Task: estimate the PW6B95-D3(BJ)//ωB97X-D3(BJ) result for the gas-phase ligand exchange Al(CH3CH(CH3)O)(CH3)2 + SiH3N(CH3)2 → Al(N(CH3)2)(CH3)2 + SiH3OCH(CH3)2 (remark: not checked against measurements).
Answer: reaction enthalpy at 298 K 5.4 kJ/mol

Task: estimate the PBE0-D3(BJ)//ωB97X-D3(BJ) result for the gas-phase protolysis Al(CH3)2Cl + HCOOH → Al(HCOO)(CH3)Cl + CH4.
Answer: reaction enthalpy at 298 K -196.1 kJ/mol